Computed values

With rev-vdW-DF2, we obtain for zinc tin carbide (Zn2SnC2) (space group Imm2) an energy of formation of 0.87 eV per atom.
With LAK, we obtain for platinum telluride (Pt4Te) (space group P-421c) (remark: doubtful: it includes the strain energy of another functional's geometry) an energy of formation of 0.03 eV per atom.
With PET-MAD-S 1.6 (machine-learned potential), we obtain for zirconium silver fluoride (ZrAgF6) (space group Fm-3m) an energy of formation of -2.93 eV per atom.
Calculations on W2Mo4AlGa (space group P-1) (P-1 order) with r²SCAN+SOC (remark: doubtful: it includes the strain energy of another functional's geometry) yield an energy of formation of -0.15 eV per atom.
Calculations on Sr2CuAuO4 (space group C2/m) with r2SCAN yield an energy of formation of -1.79 eV per atom.
Calculations on Cd2MgSSe2 (space group P-3m1) with r2SCAN yield an energy of formation of -0.93 eV per atom.
With PBEsol, we obtain for barium iron nickel phosphide (Ba2FeNi3P8) (space group P-4m2) an energy of formation of -0.72 eV per atom.
With OFR2, we obtain for SnAl2GeP4 (space group Amm2) (Amm2 configuration, 100% heteroatomic pairs) (remark: doubtful: it includes the strain energy of another functional's geometry) an energy of formation of -0.19 eV per atom.
Calculations on AgAlSiTe4 (space group I-4) with HSE06 yield an energy of formation of -0.33 eV per atom.
With r2SCAN, we obtain for Pb5ZnSTe5 (space group P3m1) an energy of formation of -0.37 eV per atom.
Calculations on intermetallic FeNi9Cu2 (space group P4/mmm) with SOGGA (remark: doubtful: it includes the strain energy of another functional's geometry) yield an energy of formation of -0.01 eV per atom.
Calculations on Al2Ga2STe5 (space group Cm) with r2SCAN yield an energy of formation of -0.55 eV per atom.